Calculated properties

- GeWTe3, sheet, on the lattice of GeCrTe3: DFT-PBE ionization energy 4.35 eV
- HfSn2S5Se, sheet, -1.5% biaxial strain in its plane: DFT-r2SCAN (remark: doubtful) ionization energy 6.55 eV
- CdI2, atomically thin sheet, biaxial strain ε_∥ = +1.6%: DFT (LDA) ionization energy 6.60 eV
- InS, sheet: DFT-PBE ionization energy 6.35 eV
- SnGeS2, sheet, -0.75% uniaxial strain in its plane, at right angles to a shortest lattice vector: rev-vdW-DF2 ionization energy 5.01 eV
- ordered BiPSe0.5S1.5Te, atomically thin sheet: revPBE (remark: doubtful) ionization energy 5.35 eV
- BiInBr6, atomically thin sheet, biaxial strain ε_∥ = +2.4%: DFT-PBE ionization energy 7.17 eV
- Sb2Te3, atomically thin sheet, biaxial strain ε_∥ = +1%: HSE06@PBE (remark: doubtful: the step to a band edge, which was taken from another method's bands, may not hold here) ionization energy 5.10 eV